First-principles data

Q: What does r2SCAN meta-GGA give for In2Ga2AlAs5 in I-4m2?
A: The formation energy per atom is -0.45 eV per atom.

Q: What does DFT (PBEsol) give for tetragonal GeO2 in I-4m2?
A: The formation energy per atom is -1.65 eV per atom.
In the lab, GeO2 (phase not stated) shows a formation enthalpy of -129.2 kcal/mol (298 K, apparently amorphous form, calorimetry).

Task: estimate the MACE-MPA-0 (machine-learned potential) result for trigonal LaEr2NC2 in P-3m1.
Answer: formation energy per atom -0.47 eV per atom

Q: What does mBEEF give for TaV2N in C2/m (remark: doubtful: it includes the strain energy of another functional's geometry)?
A: The formation energy per atom is -0.76 eV per atom.

Q: What does r2SCAN+SOC give for monoclinic LaLuNSeF in C2/m?
A: The formation energy per atom is -2.59 eV per atom.

Q: What does rVV10 give for trigonal HfRe3S6Te2 in P3m1?
A: The formation energy per atom is -0.46 eV per atom.

Q: What does DFT-LDA give for Nb4AlGeC2 in P-6m2 (remark: doubtful: it includes the strain energy of another functional's geometry)?
A: The formation energy per atom is -0.60 eV per atom.

Q: What does r2SCAN meta-GGA give for orthorhombic AgCd2InSe2S2 in Fmm2?
A: The formation energy per atom is -0.68 eV per atom.

Task: estimate the GAM result for tetragonal Cu2HgSiSe4 in I-42m.
Answer: formation energy per atom -0.17 eV per atom

Task: estimate the DFT (PBEsol) result for trigonal CaBe5As4 in P-3m1.
Answer: formation energy per atom -0.28 eV per atom

Q: What does optPBE-vdW give for hexagonal Ba2Al3Si in P-6m2?
A: The formation energy per atom is -0.37 eV per atom.

Task: estimate the rev-vdW-DF2 result for rhombohedral Hf3Se5Te in R3.
Answer: formation energy per atom -1.29 eV per atom

Q: What does DFT-LDA give for orthorhombic Ge3Pb2C3 in Fmm2 (remark: doubtful: it includes the strain energy of another functional's geometry)?
A: The formation energy per atom is 0.97 eV per atom.

Task: estimate the DFT-LDA result for half-Heusler MgPtSn.
Answer: formation energy per atom -0.72 eV per atom

Q: What does PET-OMat-S (machine-learned potential) give for rhombohedral K4CdP2 in R-3m?
A: The formation energy per atom is -0.37 eV per atom.

Q: What does r2SCAN meta-GGA give for orthorhombic TiVGe in Pmmn?
A: The formation energy per atom is -0.64 eV per atom.

Q: What does PET-OMat-S (machine-learned potential) give for monoclinic TiMn7Ge4 in C2/m?
A: The formation energy per atom is -0.16 eV per atom.

Task: estimate the r2SCAN+SOC result for monoclinic Ta5Pt in C2/m.
Answer: formation energy per atom -0.30 eV per atom

Task: estimate the BEEF-vdW result for tetragonal YAu2Si2 in I4/mmm.
Answer: formation energy per atom -0.48 eV per atom

Task: estimate the r2SCAN meta-GGA result for Ba2AgMg in Amm2.
Answer: formation energy per atom -0.12 eV per atom

Q: What does r2SCAN meta-GGA give for hexagonal Ti2InP in P63/mmc?
A: The formation energy per atom is -0.81 eV per atom.

Q: What does HSE06 hybrid DFT give for cubic WRh3 in Pm-3m (remark: doubtful: it includes the strain energy of another functional's geometry)?
A: The formation energy per atom is -0.30 eV per atom.

Q: What does vdW-DF2 give for trigonal AlIr2Sn2 in P-3m1 (remark: doubtful: it relaxed to a cell whose proportions differ from the given one's by over 8%)?
A: The formation energy per atom is -0.21 eV per atom.

Task: estimate the r2SCAN+D3(BJ) result for orthorhombic Sr2AgMg in Amm2.
Answer: formation energy per atom -0.12 eV per atom